When pyrite-type SiN2 (001) (6.7 Å thick film) is calculated with HSE06, the average nearest-neighbour interatomic distance is 1.582 Å, the slab thickness d between the centres of the outermost atoms is 5.298 Å and the shortest interatomic distance is 1.442 Å.
When neutral P on the Rh site in MoRhP (space group Pnma) (supercell of 24 atoms) is calculated with r2SCAN, the average outward relaxation of the first-neighbor shell around the defect is -0.046 Å and the maximum host-atom displacement is 0.352 Å.
We ran PET-OMat-S (machine-learned potential) on Cu2SiSe3 (010) (space group Cc) (17.4 Å thick film) and found that its E_surf is 0.27 J/m^2.
We ran HSE06 on the (010) surface of CaTa2O6 (calcium metatantalate) (space group C2/m) (3.8 Å thick film) and found that its conduction band minimum below the vacuum level is 3.25 eV.
When the (11-20) surface of RuCoNi2 (space group P-6m2) (7.6 Å film) is calculated with HISS (remark: doubtful: the run may have ended in a false, metastable or unconverged electronic or spin state), the density of states N(E) averaged over approximately EF ± 0.2 eV is 0.239 states/eV per atom, the spin polarization around the Fermi energy is 3.29 % and the maximum site-projected spin moment is 2.083 Bohr magnetons.
We ran MS-B86bl on a Ti substitutional on vanadium (site 1 of 3) in V3GaO8 (space group Cm) (16.7% Ti doping) and found that its net spin magnetization integrated over the cell is 3.001 Bohr magnetons and its maximum site-projected spin moment is 0.988 Bohr magnetons.
We ran r2SCAN on PtAl5 (space group I4/mcm) and found that its density of states N(E) averaged over approximately EF ± 0.4 eV is 0.219 states/eV per atom.
When Be2HgZnSe4 (010) (space group Cm) (9.7 Å thick film) is calculated with r2SCAN+D3(BJ), the ionization potential (IP) is 5.82 eV.